Simulation summary

K3Sr(CO3)(PO4) (space group #11) was studied in r²SCAN, where its P-site Vzz equals 0.33 ×10²¹ V/m² and its EFG asymmetry (P) equals 0.24. Within r2SCAN+U, NiRuF5 (space group #15) is found to have a shortest Ni–F bond length of 1.93 angstrom and a shortest Ru–F bond length of 1.97 angstrom. beta-Bi5O7I was studied in r2SCAN+rVV10, where its electron effective mass along the b axis equals 0.86 m_e, its me* at 9° from c equals 1.1 m_e and its electron effective mass at 9° from the normal to the bc plane equals 1.5 m_e. Within r²SCAN, La2CoPt3Ge4 (space group #115) is found to have a size of the spin moment per cobalt atom with spin-orbit interaction included of 1.62 Bohr magnetons. Ti4GaSn (space group #187) was studied in r²SCAN, where its N(EF) with SOC equals 0.61 per eV per atom. Co3FeO8 (space group #9) was studied in r2SCAN+U, where its bandgap pressure coefficient αP equals 15.3 meV/GPa, its calculated band-gap deformation potential dE_g/d ln V equals -1.94 eV, its calculated dE_g^dir/d ln V equals -1.59 eV, its fractional change in magnetic moment per fractional change in volume equals 0.86 and its bulk modulus B equals 127 GPa. Within r²SCAN, MgTiRhIr (space group #216) is found to have a mean Bader charge on magnesium atoms of 1.60 e, a mean Bader charge on titanium atoms of 1.57 e, a mean Bader charge on rhodium atoms of -1.24 e and a mean Bader charge on iridium atoms of -1.94 e. RbPuGeS4 (space group P-1) was studied in r2SCAN+rVV10 shifted to the HSE06 gap, where its index of refraction at 589 nm for light polarized 28° from the c-axis equals 2.11, its refractive index at 589 nm for light polarized at 17° to b equals 2.20 and its n(589 nm) at 5° from the a axis equals 2.25. Ni4AuIn (space group #216) was studied in HSE06, where its calculated energy gap equals 0.00 eV. Within r²SCAN, Sc2MgIn5 (space group Amm2) is found to have a number of electrons in occupied 3d states per Sc atom of 2.0, a band center ε_3d − EF of occupied Sc states of -1.67 eV, a number of electrons in occupied 5s states per In atom of 1.2, a band center ε_5s − EF of occupied In states of -5.71 eV, a number of electrons in occupied 5p states per In atom of 2.3 and a band center ε_5p − EF of occupied In states of -3.29 eV. Within r²SCAN, Pd3Sn (space group Pmmn) is found to have a mean imaginary part of the interband dielectric function from 800 to 2500 nm of 23. Within r²SCAN, YZr2Sn (space group #63) is found to have a resistivity × MFP, worst axis of 194 ×10⁻¹⁶ Ω m².